Compound  Symmetry  System  Method  Remark  Result
B2 AlPd  Pm-3m  Bi dopant on a Pd site, on 1 of 16 sublattice sites  rev-vdW-DF2  -  DOS within ~0.4 eV of EF 0.296 states/eV per atom
In3Sc2  P4/m  (110) slab, t_film = 10.0 Å  SevenNet-0 (machine-learned potential)  -  E_surf 1.07 J m⁻²
AgBS2  I-42d  -  DFT (r2SCAN)  doubtful  harmonic average of the effective mass of holes over crystal directions 0.814 m₀
Ga5AgCa6  Cmmm  -  DFT (PBEsol)  -  atomic volume 23.7 Å³ per atom
SnNbHf2S8  P2/m  As dopant on a S site (next to 1 Hf and 2 Sn), on 1 of 16 sublattice sites  HSE06+D3(BJ)  -  DOS within ~0.4 eV of EF 0.141 states/eV per atom
Cd4Ca3  Immm  -  DFT (PBEsol)  -  heat of formation -0.32 eV per atom
Pt2S2SeTe  P3m1  neutral H interstitial, 36-atom cell  HSE06+D3(BJ)  -  DOS within ~0.4 eV of EF 0.157 states/eV per atom
BiRh2PS2  P21  -  hybrid DFT (HSE06)  -  calculated energy gap 1.21 eV